Computed values

Zr3S2Se4 (P-3m1, No. 164) / HSE06+D3(BJ) / theoretical band gap 1.0 eV
MnFeZn4 (P4/mmm, No. 123), uniaxially strained by -0.8% along [100] / HSE06 / theoretical band gap 0.0 eV
GaAl2PBi2 (P3m1, No. 156), same cell size and shape as GaAl2PSb2 / MS2 / theoretical band gap 0.0 eV
beta-NaFeO2-type ZnGeN2 / SOGGA11 / theoretical band gap 2.1 eV; vs experiment: band gap 3.4 eV (direct)
SnPtSe4 (Imma, No. 74) / r²SCAN0 / theoretical band gap 1.9 eV
Y2Pt2Au (Immm) / PBEsol / theoretical band gap 0.0 eV
CoNi3Cu2Sn2 (Fmmm), at 6 GPa / SCAN+rVV10 / theoretical band gap 0.0 eV
RhGa2In (I-4m2, No. 119) / HISS / theoretical band gap 0.0 eV
K3Sc3Se2STe3 (Cm, No. 8), uniaxially strained by +0.8% along [100] / PBEsol / theoretical band gap 0.7 eV
Y2ZrInN (P4/mmm, No. 123) / HSE12s / theoretical band gap 0.0 eV
SrBaCu2As2 (P-3m1, No. 164) / HSE12 (remark: doubtful) / theoretical band gap 0.7 eV
ScAgGa (P-6m2, No. 187), +1.5% [1-100] uniaxial strain, lateral dimensions fixed / PBEsol / theoretical band gap 0.0 eV
Au3GeBi2 (I4/mmm, No. 139) / HSE06 / theoretical band gap 0.0 eV
BiSbSTe2 (Cm, No. 8), uniaxially strained by +2% along [010] / HSE06+D3(BJ) / theoretical band gap 0.7 eV
Cs4ZnP2 (R-3m, No. 166), biaxially strained by -0.8% in the (0001) plane / HISS+SOC / theoretical band gap 1.7 eV
ZrTiS4 (P-3m1, No. 164), biaxially strained by -1.5% in the (0001) plane / PBEsol0 / theoretical band gap 1.6 eV
MgHgI2 (P6_3/mmc, No. 194) / HSE06 / theoretical band gap 3.4 eV
Ga5P4Sb (I-4m2, No. 119) / WC / theoretical band gap 0.6 eV
Ga3Al4Sb7 (R3m) / PBEsol / theoretical band gap 0.4 eV
Cd2Mg2SSe3 (Amm2) / HSE06 / theoretical band gap 2.5 eV
CaTiNbIr2 (I-4m2) / LDA / theoretical band gap 0.0 eV
Sc2Te3 (P2_1/m, No. 11) / rev-vdW-DF2 / theoretical band gap 0.3 eV
delafossite CuAlO2 (R-3m, No. 166) / HSE06 / theoretical band gap 3.5 eV
ScAlN2 (P4/mmm, No. 123), biaxially strained by +2.4% in the (001) plane / HSE06 / theoretical band gap 1.9 eV